Calculated properties

We ran RPBE ΔSCF on r2SCAN+rVV10 geometries on a surface Ti atom (bonded to 5 N, and to O of the adsorbate; 0.1 Å below the adsorbate-free surface's top heavy atom; one of 2 alike) beside intact adsorbed hexafluoroacetylacetone (enol) on bare TiN(100) (coverage 0.86 per nm²) (remark: its lab check passed, but had no case like this; at best metastable, as a reacted form is lower) and found that its titanium 2p3/2 core-electron binding energy shift (ΔCEBE) from the same level in the substrate is 0.22 eV.
When a surface Ti atom (bonded to 8 Si, and to Cl of the adsorbate; level with the adsorbate-free surface's top heavy atom; one of 3 alike) beside reacted SiCl4 (split into Cl3Si (on Si and Ti) and Cl (on Ti)) on clean (001) face of TiSi2 in the C54 structure (θ = 0.64 nm⁻²) is calculated with r2SCAN ΔSCF on r2SCAN+rVV10 geometries (remark: its lab check passed, but had no case like this; the thin slab distorts; the surface is metastable, as it has a lower form; other products may be lower), the titanium 2p3/2 core-electron binding energy shift (ΔCEBE) from the same level in the substrate is 0.52 eV, the initial-state part of BE(Ti 2p3/2) − BE(substrate Ti 2p3/2) is 0.94 eV and the final-state relaxation term in BE(Ti 2p3/2) − BE(substrate Ti 2p3/2) is -0.42 eV.